DFT results

compound	functional	remark	kex,down per path (T = 25 °C) [s⁻¹]	kex,down per path (T = 100 °C) [s⁻¹]	kex,down per path (T = 250 °C) [s⁻¹]	kex,down per path (T = 400 °C) [s⁻¹]
single Mn adatom at an A step (with a square microfacet) of Ru(0001)	transition-state theory on RPBE with PBEsol's prefactor	the same calculation in r2SCAN+rVV10 missed its lab check on barriers; the prefactor is assumed, and may be tenfold off	3.8	890	450000	1.4e+07